Computed values

| Formula | Space group | Functional | Remark | Formation energy per atom [eV per atom] | experimental value |
|---|---|---|---|---|---|
| Cl2SSr2 | Ibam | PET-MAD-S 1.6+D3(BJ) (machine-learned potential) | - | -2.60 | - |
| Al2N3Ti | Pmmn | MACE-MPA-0 (machine-learned potential) | - | -1.35 | - |
| O4TiW | Cmmm | DFT (PBE) | - | -2.44 | - |
| CrHf3N4 | C2/m | MACE-MPA-0 (machine-learned potential) | - | -1.44 | - |
| MnSe2 | Pnma | DFT (PBEsol) | - | -0.41 | MnSe2 (Pa-3): formation enthalpy -40 kcal/mol |
| CuF | F-43m | AM05 | doubtful: it includes the strain energy of another functional's geometry | -0.68 | - |
| CoMn2Ni | P4/mmm | DFT (PBE) | - | -0.04 | - |
| Na2PbS4Sr | I-42m | DFT (PBEsol) | - | -1.00 | - |
| BiVSe4 | P-6m2 | PBE+D3(BJ) | - | -0.23 | - |
| BiCa2NbO6 | Pmm2 | DFT (LDA) | doubtful: it includes the strain energy of another functional's geometry | -2.68 | - |
| GeO3Zr | P4mm | DFT (PBE) | - | -2.22 | - |
| PX-phase O3PbTi | - | DFT (PBE) | doubtful: it includes the strain energy of another functional's geometry | -2.33 | O3PbTi (distorted CaTiO3 type, P4mm): formation enthalpy -286.5 kcal/mol (298 K) |